Calculated properties

At the PBE level, Mg6SiSb2Te [P21, No. 4] shows a crystallographic density Dx of 3.18 g/cm3, an energy above the convex hull of competing phases of 40 meV per atom and a cohesion energy of 2.51 eV/atom.

According to r2SCAN, LaFe2P2 [I4/mmm] (no spin) has a crystallographic density Dx of 6.56 g/cm3, a cohesion energy of 4.88 eV/atom and a total density of states (TDOS) at EF of 0.742 per eV per atom.

At the HSE06 level, RbNaAl2H4 [P21/m, No. 11] shows a computed band gap of 1.43 eV.

At the r2SCAN level, Hf3Ti5Ga2Al2 [P-3m1, No. 164] shows a total magnetic moment per atom of 0.00 μ_B/atom.